DFT results

transition-state theory on r2SCAN+rVV10 with RPBE's prefactor predicts that a single Y atom adsorbed on Ni(111) (remark: this method missed its lab check on barriers; only a scale, as the barrier is under 3 kT) has a per-path rate constant for hopping in the lowest-barrier direction at 25 °C of 1.5e+11 s⁻¹, a per-path rate constant for hopping in the lowest-barrier direction at 100 °C of 2.3e+11 s⁻¹, a per-path rate constant for hopping in the lowest-barrier direction at 250 °C of 3.8e+11 s⁻¹ and a per-path rate constant for hopping in the lowest-barrier direction at 400 °C of 5e+11 s⁻¹. transition-state theory on RPBE with r2SCAN+rVV10's prefactor predicts that a single Fe atom adsorbed on Os(0001) (remark: the same calculation in r2SCAN+rVV10 missed its lab check on barriers) has a per-path rate constant for hopping in the lowest-barrier direction at 25 °C of 4.2e+07 s⁻¹, a per-path rate constant for hopping in the lowest-barrier direction at 100 °C of 4e+08 s⁻¹, a per-path rate constant for hopping in the lowest-barrier direction at 250 °C of 5.2e+09 s⁻¹ and a per-path rate constant for hopping in the lowest-barrier direction at 400 °C of 2.1e+10 s⁻¹.